Simulation summary

interstitial-type O defect near the interface of a monoclinic HfO2(001) layer on non-crystalline SiO2, 0.3 Å into the monoclinic HfO2 from interface 2, bonded to 2 O at charge +2, bonded to 2 Hf + 1 Si at charge -2; DFT-r2SCAN (remark: one site in one model; shallow levels aren't counted; the defect moves or rebonds away from this site; its depth differs with its charge); preferred charge state with EF at the top of the valence band of monoclinic HfO2 1 e; lowest-energy charge state with EF at the CBM of monoclinic HfO2 -2 e